Computed values

Formula & Space group & System & Theory & Remark & ΔE$_f$ [eV atom⁻¹] \\
\hline
ZrNb$_3$N$_4$ & P-6m2, hexagonal & - & DFT-HSE06 & doubtful: it includes the strain energy of another functional's geometry & -1.37 \\
CaMnCl6 & C2 & sheet, 1 layer & DFT (LDA) & doubtful: it includes the strain energy of another functional's geometry & -1.61 \\
TaMo$_7$W & Imm2, orthorhombic & - & DFT-r2SCAN & - & -0.07 \\
TaNi$_2$Al$_2$Ge & I4/mmm, tetragonal & - & SCAN & doubtful: it includes the strain energy of another functional's geometry & -0.48 \\
Cs$_2$AgRhF$_6$ & Fm-3m, cubic & - & r2SCAN+SOC & doubtful: it includes the strain energy of another functional's geometry & -2.28 \\
CaMnOS & Cmc2$_1$, orthorhombic & - & DFT-HSE06 & not the ground state & -2.11 \\
HfMn4As2 & P42/mnm & - & MACE-MPA-0 (machine-learned potential) & - & -0.33 \\
ordered K$_{0.5}$Rb$_{2.5}$AuBr$_2$ & C2/m, monoclinic & - & MACE-MPA-0 (machine-learned potential) & - & -1.35 \\
CoAgCu$_4$ & P4mm, tetragonal & - & PET-OMat-S (machine-learned potential) & - & 0.12 \\
Sc4RuAg3 & P4/mmm & - & PET-MAD-S 1.6 (machine-learned potential) & - & -0.40 \\
ZnCdHg6S4Te2Se2 & Cm & - & N12 & - & -0.20 \\
Cu$_5$O$_8$ & F-43m, cubic & - & MACE-MPA-0 (machine-learned potential) & - & -0.46 \\